First-principles data

With r²SCAN+rVV10//rev-vdW-DF2, we obtain for the reaction RhCp(CO)* → Rh(Cp)* + CO* on Rh(211) (remark: the same calculation in rev-vdW-DF2 missed its lab check; the slab's lower magnetic state isn't used) an energy barrier for the surface reaction from the adsorbed initial state of 0.35 eV. Calculations on the removal of one surface atom as NiI(g) on initially clean NiSi(010) (Pnma setting, b the shortest axis) after adsorption of 10.6 I/nm² (1.13 nm² cell) with RPBE//r²SCAN+rVV10 (remark: not checked against measurements; a rebuilt layer, which a real surface needn't reach; an upper bound; the starting surface has a lower form) yield a lowest-energy removal cost among the sites examined, any ligands taken off the surface of 2.59 eV. Calculations on GaN (P63mc) with Te on 2.08% of the N sites (9.2×10²⁰ cm⁻³) (periodic array of neutral dopants, at the undoped r2SCAN lattice, no spin-orbit coupling) with HSE06 on r²SCAN geometries (remark: this method missed its lab check) yield a conductivity effective mass along c (pristine host, rigid-band model, same electron density) of 0.376 mₑ and a basal-plane (⊥ c) electron conductivity mass of the pristine host under equivalent rigid-band n-type doping of 0.423 mₑ. With r²SCAN, we obtain for a Ga atom (bonded to 4 O; 3.78 Å from the defect) at an O vacancy (charge +2; the missing O was bonded to 1 In, 1 Ga and 2 Zn; nearest metals Ga at 2.4 Å, In at 2.5 Å, Zn at 2.5 Å, Zn at 2.8 Å and Ga at 3.2 Å) in reduced-density amorphous InGaZnO4 (ρ = 5.53 g cm⁻³) (remark: not checked against measurements; a learned potential made the glass; without the cell's charged background, about 0.2 eV higher per unit of positive charge; with the core hole its sign may differ) a Ga 1s binding energy shift in the initial-state approximation, relative to the Ga mean in the pristine film of 0.61 eV and an initial-state Ga 1s core-level shift (CLS) from the same atom's binding energy in the pristine structure of 0.06 eV. Calculations on Al on Ti's site in a stack of orthorhombic Hf0.5Zr0.5O2 between TiN(111) electrodes with 5.6 more O per nm² (in the electrode's outer plane at interface 1, at a site bonded to 3 N + 3 O, 6.3×10¹³ per cm²) with r²SCAN (remark: one site in one model; the oxide holds a little charge at the Fermi level; only its sign was checked against measurements) yield an electron barrier shift (positive for an increase in effective work function) of -0.04 eV. With r²SCAN+rVV10, we obtain for the reaction O-H* + Hf(NMe2)4 → O-Hf(NMe2)3* + HNMe2 (first ligand exchange) on 4H-SiC(0001), with one OH on each top Si atom (0.98 nm² cell) (remark: not checked against measurements; on the hexagonally stacked one of this polytype's two terraces) an adsorption energy of the reactant before it reacts (negative values mean binding) of -0.90 eV and a reaction energy at the most stable site found, from separated reactants to separated products of -2.05 eV. Calculations on an O atom (bonded to 3 In and 1 Zn at 1.97 to 2.36 Å) in amorphous In-Ga-Zn-O (In:Ga:Zn = 10:1:1) (defect-free, quenched sample 4) with r²SCAN with semicore states (remark: such values missed their lab check; a learned potential made the glass; the sign means little, as η is near 1) yield a C_Q(¹⁷O) of -1.33 MHz. Calculations on polar orthorhombic (Pca21) Hf0.5Zr0.5O2 with Dy on 18.8% of the cation sites and compensating vacancies on 4.69% of the O sites (stress-free, one quasi-random Hf13Zr13Dy6O61 cell) with r²SCAN+rVV10 (remark: not checked against measurements; the polar phase is strongly distorted; a more distorted form of the stress-free polar phase is lower) yield an a of 5.240 Å, a cell length b of 5.131 Å and a lattice constant c of 5.138 Å. Calculations on oxygen interstitial (O_i) in a-In-Ga-Zn-O with In:Ga:Zn = 4:1:1 (at a site where it rests at charge 0 as a peroxide ion, with O bonded to In at 2.12 Å, In at 2.29 Å, and O bonded to Ga at 2.07 Å, In at 2.17 Å, In at 2.49 Å) with HISS (remark: a learned potential made the glass; not checked against measurements, and a related check on crystals missed; a single hole may be bound too weakly; one site in one model) yield a (0/1−) defect level below the bottom of the conduction band of 1.07 eV and a (0/1−) defect level above the top of the valence band of 2.03 eV. Calculations on COOH* → CO2* + H* on Ir(211) with optB88-vdW//rev-vdW-DF2 (remark: the same calculation in rev-vdW-DF2 missed its lab check) yield an energy barrier for the surface reaction from the adsorbed initial state of 1.05 eV. Calculations on an In atom (neighbours O at 2.10, 2.11, 2.14, 2.19 and 2.21 Å; nearest metal Ga at 3.02 Å; 6.35 Å from the defect) at interstitial H (charge 0; as H on metal; nearest metals Zn at 1.7 Å, Zn at 2.6 Å, Ga at 2.9 Å, Ga at 3.2 Å and Zn at 3.3 Å) in amorphous In-Ga-Zn oxide (In:Ga:Zn = 1:2:1) with HSE06 on r²SCAN geometries (remark: a learned potential made the glass; the structure isn't a minimum in HSE06; this form is never the stable one in HSE06) yield a s-like net spin within the atom's PAW radius of 0.000 electrons, a p-electron spin moment of the atom within its PAW sphere of 0.001 electrons and a local d spin magnetization in the PAW sphere of 0.000 electrons. Calculations on the second intermediate in the aqueous cleavage of the Si-O bond of Si(OH)2F-OSiH3 (a cluster model of SiO2) by water (helped by H2SO4) (3 further explicit waters, etchant at 1 mol/L, its parts already together, associative path; at this point: adduct) with ωB97M-V/SMD//B3LYP-D4 yield a Wiberg bond index of the Si–O bond to the leaving group of 0.51, an IAO partial charge of the central Si of 1.92 e and an IAO atomic charge on the departing O atom of -0.99 e.